Within LAK on r2SCAN geometries, an O atom (bonded to 1 In, 1 Ga and 1 Zn; 1.68 Å from the defect) at interstitial H (charge +1; as a hydroxyl; nearest metals In at 2.5 Å, In at 2.5 Å, Zn at 2.6 Å, In at 2.7 Å and In at 2.7 Å) in low-density a-InGaZnO4 model with ρ = 4.75 g·cm⁻³ (remark: such values missed their lab check; a learned potential made the glass) is found to have a quadrupole coupling C_Q of ¹⁷O of 4.27 MHz.